Computed values

1. BN in the cubic F-43m structure with 3.12% of the N atoms replaced by Ge (2.7×10²¹ cm⁻³), ordered neutral dopants, r2SCAN lattice parameters of the pristine host, site symmetry 3m, spin-orbit coupling neglected: HSE06 on r2SCAN geometries (remark: not checked against measurements; another form is close in energy, and other methods may prefer it) computed ⟨E⟩ − Ev of the majority-spin impurity band in the bandgap 1.92 eV, computed E_min − E_VBM for the majority-spin impurity band in the gap 1.55 eV, computed in-gap impurity band (IB) upper edge for majority spin (VBM = 0) 2.26 eV, in-gap impurity band filling (majority spin) 100 %, Ge character of the majority-spin in-gap impurity band 33 %, weight of the majority-spin in-gap impurity band on the neighbors of Ge 28 %
2. amorphous HfO2 surface bearing 6.7 OH groups per nm², reaction O-H* + ZnEt2 → O-ZnEt* + C2H6 (first ligand exchange), A = 1.19 nm² per surface cell: r2SCAN+rVV10 (remark: not checked against measurements; one patch of a glass that a learned potential made) E_ads of the unreacted molecule (negative = bound) -1.07 eV, overall reaction energy, from separated reactants to separated products -1.92 eV, reaction energy for the lowest-energy site found, between separated reactants and separated products -2.03 eV, reaction energy to the adsorbed product state, referenced to the separated reactants, before desorption -2.24 eV, desorption energy of the volatile product 0.31 eV
3. amorphous In-Ga-Zn-O (In:Ga:Zn = 2:1:3), O atom (bonded to 1 Ga and 2 Zn; 2.88 Å from the defect) at an O vacancy (charge 0; the missing O was bonded to 1 Ga and 3 Zn; nearest metals Ga at 1.6 Å, Zn at 1.7 Å, Zn at 1.9 Å, Zn at 2.4 Å and Zn at 3.4 Å): HSE06 on r2SCAN geometries (remark: such values missed their lab check; a learned potential made the glass) C_Q (e²qQ/h) of ¹⁷O 4.84 MHz
4. surface step Ti(C6H6)2* → Ti(C6H6)* + C6H6* on Si-terminated C54-TiSi2(111) with a preadsorbed Cl coverage of 8.8 nm⁻², in-plane cell area 1.82 nm²: harmonic transition-state theory on r2SCAN+rVV10//rev-vdW-DF2 (remark: the same calculation in rev-vdW-DF2 missed its lab check on clean surfaces' barriers; the surface itself rearranges; an adsorbed state may be short-lived; the layer has a lower arrangement that the search missed; the barrier may be far too high, as the path may not begin at the reactant's lowest pose; the layer rearranges into a higher form than its reference, and a lower one may exist; may include a further rebuilding of the surface; DFT didn't follow the whole path; may be too fast, as any rise to the separated fragments isn't counted) log10 of the forward rate constant in s⁻¹ at 200 °C 9.6, log10 of the forward rate constant in s⁻¹ at 300 °C 10.1, log10 of the forward rate constant in s⁻¹ at 400 °C 10.5
5. HfSiO4 (I41/amd), N on O's site next to Ti on Hf's site, charge -1, atom: Ti with 1 N at 1.83 Å and 7 O at 2.08 to 2.49 Å, part of the defect: PBEsol ΔSCF on r2SCAN geometries (remark: such values missed their lab check, which had only other elements) ΔEB(Ti 2p) relative to Ti_Hf (q = 0) -1.36 eV
6. clean wurtzite ZnO(10-10), ordered monolayer of the carboxylic acid C13H10O2 (R-COOH → RCOO* + H*, R = biphenyl-4-yl, H* on a surface anion), surface density 2.98 molecules per nm², 1 in each cell: r2SCAN+rVV10 on rev-vdW-DF2 geometries (remark: not checked against measurements) average reaction energy per adsorbate (uncoated surface and gas as reference, negative = favourable) -3.24 eV
7. aqueous conversion of [Pt(C5H7O2)(OH)3(H2O)2] (octahedral, singlet, ligand bound by 1 C) to [Pt(C5H7O2)(OH)3(H2O)] (octahedral, singlet, ligand bound by 2 carbonyl O), balanced by liquid water; ligand, in any protonation state: acetylacetonate: ωB97M-V/SMD//B3LYP-D4 with no outer waters (remark: not checked against measurements) Gibbs energy change under standard-state conditions at 25 °C -10.5 kJ mol⁻¹
8. WSi2 (I4/mmm), Si vacancy: RPBE (remark: the same calculation in r2SCAN missed its lab check on diffusion in compounds; may not be converged with the cell's size) defect formation energy (effective), E_f^eff, for the on-stoichiometry crystal at 300 °C 1.72 eV
9. α-cristobalite SiO2(101) with 4.9 single silanols per nm², reaction O-MoCl4* + H2O2 → O-MoCl3(OOH)* + HCl (co-reactant's ligand exchange; following O-H* + MoCl5 → O-MoCl4* + HCl; the grafted Mo is bonded to one O of the surface), 1.63 nm² cell: rev-vdW-DF2//r2SCAN+rVV10 (remark: not checked against measurements) E_ads of the unreacted molecule (negative = bound) -1.00 eV, reaction energy for the lowest-energy site found, between separated reactants and separated products -0.37 eV
10. amorphous oxide of In and Ga in the atomic ratio 3:1, O atom (bonded to 2 In and 1 Ga; 3.64 Å from the defect) at an O vacancy holding two H (charge 0; as two H on metals; the missing O was bonded to 2 In and 2 Ga; nearest metals Ga at 1.8 Å, In at 2.3 Å, Ga at 2.5 Å, In at 2.6 Å and Ga at 3.5 Å): r2SCAN (remark: such values missed their lab check; a learned potential made the glass) C_Q (e²qQ/h) of ¹⁷O 5.34 MHz, electric-field-gradient (EFG) asymmetry η 0.19
11. surface reaction MoH2* + H* → MoH* + H2* on an Mo/Si-terminated tetragonal MoSi2(110) slab: optB88-vdW//rev-vdW-DF2 (remark: the same calculation in rev-vdW-DF2 missed its lab check; the saddle has no imaginary mode on a rigid slab) activation energy relative to the separately adsorbed reactants 0.69 eV
12. Ge vacancy near the interface of a pseudomorphic Ge layer grown on Si(001), depth 8.0 Å in Ge (interface 1), site coordinated by 4 Ge: HISS (remark: one site in one model; the same calculation in HSE06 missed its lab check) ε(0/-1) − E_VBM, Ge 0.22 eV, ε(-1/-2) − E_VBM, Ge 0.49 eV
13. Si (Fd-3m), 30° Shockley partial dislocation with an Hf interstitial, Burgers vector 1/6⟨112⟩, line along ⟨110⟩, glide plane (111), core structure: glide set, with its core atoms paired along the line, one defect per 15.4 Å of line: r2SCAN (remark: not checked against measurements) charge transition level ε(+1/0) at the dislocation core, relative to the bulk VBM 0.44 eV, +1/0 charge-state transition energy in the bulk crystal, away from the dislocation, referenced to the bulk valence band edge 0.63 eV, 0/-1 charge-state transition energy in the bulk crystal, away from the dislocation, referenced to the bulk valence band edge 0.72 eV
14. SiO2/4H-SiC(1-100), O atom (bonded to 1 H at 0.96 Å and 1 Si at 1.64 Å with an angle of 114°; bonded to the added H; 1.7 Å into the amorphous SiO2 from the interface) at interstitial H (charge 0; spin moment 1 μB; 1.8 Å into the amorphous SiO2 from the interface) in a stack: r2SCAN ΔSCF on HSE06 geometries (remark: atoms' shifts narrowly missed their lab check; one small model of the interface; the mean of any spin-split line; its carriers may lie in a trap of the stack's own; the H stays a proton, with its electrons on the stack's own atoms) O 1s core-level shift relative to the same atom in the defect-free structure 0.19 eV
15. bixbyite In2O3, Tc_In defect, charge +1, spin 3/2, on the In site with 6 O at a mean 2.18 Å, about S6 symmetry, nucleus: Tc with 6 O at 2.04 Å, part of the defect and with the most spin: HSE06 integrated spin magnetization in the atom's Voronoi volume 2.481 electrons, PAW-sphere s spin population of the atom 0.012 electrons, p-orbital spin population in the atom's PAW sphere 0.008 electrons, Nd↑ − Nd↓ in the atom's PAW sphere 2.338 electrons, Nf↑ − Nf↓ in the atom's PAW sphere 0.002 electrons
16. WN (Pm-3m), He migration by the interstitial mechanism: r2SCAN (remark: not checked against measurements; a lower path may have been missed) classical energy barrier to three-dimensional migration (no ZPE) 5.20 eV, migration energy for three-dimensional diffusion including zero-point energy 5.17 eV
17. isolated Zn adatom at the B-type step (triangular microfacet) on Hf(0001): transition-state theory on RPBE with PBEsol's prefactor (remark: the same calculation in r2SCAN+rVV10 missed its lab check on barriers; the prefactor is assumed, and may be tenfold off) exchange-mediated step-descent rate per path, 25 °C 0.80 s⁻¹, exchange-mediated step-descent rate per path, 100 °C 260 s⁻¹, exchange-mediated step-descent rate per path, 250 °C 180000 s⁻¹, exchange-mediated step-descent rate per path, 400 °C 7.1e+06 s⁻¹
18. HfS2 (P-3m1) with 1.04% of the S sites occupied by Br (3.1×10²⁰ cm⁻³), neutral dopants periodically arranged in the layered bulk, cell fixed to the undoped r2SCAN+rVV10 one, spin-orbit interaction omitted: r2SCAN on r2SCAN+rVV10 geometries (remark: not checked against measurements) free electrons per dopant 1
19. CH3CH2I on Ru(0001) with 1.3 dmpd nm⁻² preadsorbed, 1.59 nm² cell, dmpd: 2,4-dimethylpentadienyl: RPBE//rev-vdW-DF2 (remark: the same calculation in rev-vdW-DF2 missed its lab check on clean surfaces) surface binding energy of the adsorbate, Eb (negative if bound) -0.24 eV
20. glassy Y2Si2O7, reaction Si-O + HF → Si-F + H-O of one molecule with one Si-O bond, site-averaged over 2 representative bonds: PBE0-D3(BJ) on r2SCAN+rVV10 geometries (remark: barely checked against measurements; a learned potential made the glass; probably about 0.2 eV too low, to judge by coupled cluster on molecules; the search is unsure in glasses with a metal; many such bonds gave no path; at some sites a higher saddle may lie on the way; at some sites it includes the molecule's move from another atom, where it may react more easily; at some sites the H passes by way of another atom) activation energy relative to the molecule's lowest-energy state next to the bond 1.34 eV
21. dissociation of adsorbed SiH2Cl2 into adsorbed SiHCl2 and adsorbed H on the Si-terminated (011) surface of IrSi (b < a < c setting) precovered with 5.1 F per nm², in-plane cell area 1.57 nm²: optB88-vdW//rev-vdW-DF2 (remark: not checked against measurements; it may split as it lands) reaction energy with each species adsorbed separately -1.16 eV
22. V_O + Cl near the interface of a-La2O3 on a-SiO2, 0.5 Å into the a-La2O3 from interface 1: HISS (remark: one site in one model; shallow levels aren't counted; includes a wider rearrangement of the stack; its depth differs with its charge) equilibrium trap charge state with EF at Ev of a-La2O3 1 e, q at EF = E_CBM of amorphous La2O3 -1 e
23. O vacancy with added H and F near the interface of orthorhombic Hf0.5Zr0.5O2(100) on amorphous SiO2, 0.3 Å from interface 1, on the orthorhombic Hf0.5Zr0.5O2 side: TASK (remark: one site in one model; the same calculation in HSE06 missed its lab check) ε(+2/0) − E_VBM (orthorhombic Hf0.5Zr0.5O2) 3.08 eV, ε(0/-2) − E_VBM (orthorhombic Hf0.5Zr0.5O2) 4.53 eV
24. complex of one oxygen vacancy and 2 hydrogen atoms near the interface of SiO2 on the polar surfaces of GaN, interface 1 between GaN (Ga face, (0001)) and amorphous SiO2, 0.7 Å into the SiO2: HISS (remark: one site in one model; not checked against measurements) passivation reaction energy relative to H2 molecules, with the Fermi level at GaN midgap (negative if exothermic) -1.62 eV
25. amorphous oxide of In and Zn in the atomic ratio 5:1, O atom (bonded to 4 In; 2.46 Å from the defect) at interstitial H (charge -1; as H on metal; nearest metals In at 1.8 Å, In at 2.3 Å, In at 2.5 Å, In at 3.1 Å and In at 3.1 Å): r2SCAN (remark: such values missed their lab check; a learned potential made the glass; usually not the lowest form at this charge; includes a lasting rearrangement of the glass) C_Q (e²qQ/h) of ¹⁷O 4.00 MHz, electric-field-gradient (EFG) asymmetry η 0.41
26. IrO2 (P4_2/mnm), rutile-type lattice, shear plane (001), shear direction [010], with relaxation of all other stresses: r2SCAN (remark: run without spin, though a magnetic state lies lower at the highest stress) smallest iridium–oxygen separation at maximum stress between atoms that were neighbours at zero strain 1.96 Å, longest Ir-O distance at maximum stress among pairs that are neighbours in the undeformed lattice 2.10 Å
27. AlN, Ti_Al defect, defect conc. 1E20/cm3, q = -1, 2 unpaired e⁻, directional avg., excl. free-carrier scattering: r2SCAN + T-matrix and Boltzmann transport (remark: this method missed its lab check on dopants that give free carriers; the defect's scattering is probably a little low; leaves out scattering by the defect's spin or reorientation) lattice thermal conductivity at room temperature with defect scattering from force-constant changes only 184 W m-1 K-1
28. the aqueous oxidation of the Si-Si bond of SiHF-Si on an edge of a ten-atom cage cut from silicon and capped with H, as on a (100) face (a cluster model of silicon) by H2O2 with F⁻, 3 further explicit waters, etchant at 1 mol/L, its parts already together, multistep oxidation: ωB97M-V/C-PCM//B3LYP-D4 (remark: this method missed its lab check; no saddle was found, so a constrained structure stands in for it) G(TS1) − G(separated reactants) for Si–O formation at 25 °C 34.7 kJ mol⁻¹
29. product complex of the gas-phase protolysis WH2Cp2 + HBr → WH2CpBr + CpH, multiplicity: singlet: ωB97X-D3(BJ) entropy relative to the separated reactants at 298 K and 1 bar -144.1 J/(mol K), total Hirshfeld charge of the reactant 1 fragment 0.25 e
30. HCHO* → HCO* + H* on Mo(110) already carrying 10.7 × 10¹⁴ F adatoms/cm², in-plane cell area 1.12 nm²: harmonic transition-state theory on rev-vdW-DF2 (remark: this method missed its lab check on clean surfaces' barriers; the layer has a lower arrangement that the search missed; the layer rearranges into a higher form than its reference, and a lower one may exist; any barrier to entering the layer is left out) common logarithm of the reaction probability per surface collision from the gas phase at 300 °C, layer blocking not included 0.0
31. β-Si3N4(0001) with 6.0 × 10¹⁴ NH2/cm² and 6.0 × 10¹⁴ NH/cm², etch step (*N)GeF3 + HF(g) → *NH + GeF4(g) (HF breaking the last Ge-N back bond; once the site has reacted with 2 HF; Ge in place of the reacting Si atom; the site also has a dative bond to *NH; the site also has a dative bond to *NH2), simulation cell of 1.50 nm²: r2SCAN+rVV10 (remark: other bonds change too; the reference surface relaxed to a lower form) length of the newly formed N–H bond in the product 1.01 Å
32. α-TeO2 (P4_12_12), substitutional Au on the Te site, μi = μi(pure element) for every species: r2SCAN with HSE06 band edges (remark: not checked against measurements) formation energy for EF in the middle of the band gap 3.42 eV, stable charge state q at midgap EF -1 e